Simulation summary

When an interstitial hydrogen atom neighboring a nitrogen interstitial in 2H-aluminum nitride (charge state -2) is calculated with r²SCAN, the Bader charge of Al (one atom 2.7 Å from the defect's centre) is 2.40 e, the Bader charge of Al (one atom 2.8 Å from the defect's centre) is 2.41 e, the Bader charge of N (one atom 2.9 Å from the defect's centre) is -2.37 e, the Bader charge of N (mean over 2 atoms 3.0 Å from the defect's centre) is -2.39 e, the Bader charge of N (one atom 3.6 Å from the defect's centre) is -2.39 e and the Bader charge of N (mean over 2 atoms 3.7 Å from the defect's centre) is -2.38 e.

We ran ωB97M-V//ωB97X-D3(BJ) on the gas-phase ion-pair formation e⁻ + WMe5 → WMe4⁺ + CH3⁻ + e⁻ (remark: not checked against measurements) and found that its thermochemical threshold energy at 0 K is 8.24 eV.

When polar orthorhombic Hf0.5Zr0.5O2 (space group 29) with a cation-site Ce fraction of 6.25% ((111) film, biaxial strain ε = 0%, one Hf15Zr15Ce2O64 quasirandom cell, lowest-lying unconstrained +P to −P path found, 32 f.u.) is calculated with r²SCAN (remark: not checked against measurements), the switching barrier is 48.6 meV per formula unit.

When Bi2PdO4 (I4cm) (relaxed using the r2SCAN functional) is calculated with LAK (remark: it has a gap, or nearly one, in some functional, so may be no metal), the mean Fermi velocity is 3.04 ×10⁵ m/s.

We ran scalar-relativistic r²SCAN on a pair of neutral Nb and Ag atoms in vacuum (spin treatment: unrestricted, state: lowest found) and found that its expectation value of S² (1.3 Å apart) is 6.02, its expectation value of S² (1.4 Å apart) is 6.01, its expectation value of S² (1.5 Å apart) is 6.01, its expectation value of S² (1.6 Å apart) is 6.01, its expectation value of S² (1.8 Å apart) is 6.01 and its expectation value of S² (2 Å apart) is 6.02.

When the reaction MoO2Cl2 → MoO2Cl* + Cl* at a full inhibitor layer of pyridine (bound by pyridine → pyridine*; 2.5 per nm²), less one molecule per cell, on bare Ru(0001) surface (supercell area of 1.57 nm²) is calculated with rev-vdW-DF2//r²SCAN+rVV10 (remark: not checked against measurements), the reaction energy (from the separated reactants to the adsorbed products) is -3.57 eV.

We ran r²SCAN on an interstitial sodium atom in boron nitride (F-43m) (remark: this charge state isn't settled) and found that its distance from the Na atom to its nearest neighbour, B (charge -1) is 1.81 Å.

We ran LDA on polar Pca2₁ ZrO2 with cation-site fractions of 6.25% La and 3.12% W (fully relaxed, single Zr29La2WO64 SQS) (remark: not checked against measurements) and found that its mean optical permittivity is 5.55.